DFT results

Q: What does derived from AMSET without the carriers' screening of phonons (r2SCAN's bands fitted to HSE06's, with spin-orbit coupling), and from the phonons' Boltzmann equation (r2SCAN+rVV10) give for CdInSbTe (R3m)?
A: The peak figure of merit with holes at 600 K for the lattice scaled from 300 K is 0.315.